Computed values

Q: What does DFT (r2SCAN) give for NiPtSn (P21/m)?
A: The formation enthalpy is -0.30 eV/atom.

Q: What does DFT (r2SCAN) give for hexagonal SrPt3In3 (#176)?
A: The main component V_zz of the EFG tensor at Sr is 3.22 ×10²¹ V/m², the EFG asymmetry (Sr) is 0.00, the magnitude of C_Q(Sr) is 23.7 MHz, the highest ν_NQR(Sr) is 3.95 MHz, the main component V_zz of the EFG tensor at In is 18.8 ×10²¹ V/m² and the EFG asymmetry (In) is 0.43.

Q: What does DFT (r2SCAN) give for tetragonal Mg2CoH5 (#107)?
A: The d_NN(Co–H) is 1.51 Å and the d_NN(Mg–H) is 2.20 Å.

Q: What does r2SCAN+rVV10 give for BaCaIn2I6 (R3)?
A: The average volume per atom is 46.0 Å3/atom.

Q: What does r2SCAN+U give for Be2CoCl6 (C2/c)?
A: The theoretical direct band gap is 3.58 eV.

Task: estimate the r2SCAN+rVV10 shifted to the HSE06 gap result for monoclinic RbTlCdBr4 (#11).
Answer: zero-frequency electronic refractive index 1.87, electronic part of the relative permittivity (ε_el) 3.50, index of refraction n for 589 nm light 1.92, optical birefringence (λ → ∞) 0.056, birefringence at 589 nm 0.060 and Abbe coefficient 24

Q: What does DFT (r2SCAN) give for cubic BaMg5 (#216)?
A: The Im ε_inter at ħω = 0.5 eV is 103, the Im ε_inter at ħω = 0.75 eV is 43, the Im ε_inter at ħω = 1 eV is 58, the Im ε_inter at ħω = 1.25 eV is 39, the Im ε_inter at ħω = 1.5 eV is 28 and the Im ε_inter at ħω = 2 eV is 12.

Q: What does r2SCAN+rVV10 give for monoclinic Ba6IrO2 (#15)?
A: The d ln M/d ln V is -1.04 and the K is 9.5 GPa.

Q: What does DFT (r2SCAN) give for hexagonal Ti2Co12P7 (#174)?
A: The d ln M/d ln V is 1.09 and the K is 231 GPa.

Task: estimate the r2SCAN+U shifted to the HSE06 gap result for monoclinic K3NiPd3O8 (#12).
Answer: refractive index at 589 nm for light polarized nearly perpendicular to the ab plane 2.19, b-axis refractive index at 589 nm 2.62 and refractive index n at 5° from [100] (λ = 589 nm) 2.83

Task: estimate the DFT (r2SCAN) result for orthorhombic AgPdPtO4 (#74).
Answer: main component V_zz of the EFG tensor at Ag -2.83 ×10²¹ V/m² and EFG asymmetry (Ag) 0.28

Q: What does r2SCAN+rVV10 give for monoclinic Pb2HgO2I2 (#12)?
A: The in-plane electron effective mass is 0.45 m₀, the conduction-band density-of-states effective mass is 0.75 m₀, the conduction band effective density of states N_c at 300 K is 1.6e+19 cm^-3, the energy of the next conduction band above the lowest one is 1.01 eV, the hole effective mass is 0.88 m₀ and the hole mass m_h along the layers is 1.0 m₀.

Task: estimate the hybrid DFT (HSE06) result for trigonal RbCaBiBr6 (#149).
Answer: theoretical VBM–CBM gap 4.35 eV

Q: What does DFT (r2SCAN) give for HfP2S6 (P42/m)?
A: The pressure coefficient of the band gap dE_g/dP is 34.6 meV/GPa, the theoretical volumetric deformation potential of the energy gap is -0.81 eV, the theoretical dE_g^dir/d ln V is -0.56 eV and the K is 23.4 GPa.

Task: estimate the DFT (r2SCAN) result for tetragonal HfSbAs (#129).
Answer: elastic stiffness C11 167 GPa, elastic stiffness C12 86.9 GPa, elastic stiffness C13 58.7 GPa, elastic stiffness C33 214 GPa, elastic stiffness C44 34.0 GPa and elastic stiffness C66 83.8 GPa

Task: estimate the DFT (r2SCAN) result for Ni2GaP (P21/c).
Answer: formation enthalpy -0.48 eV/atom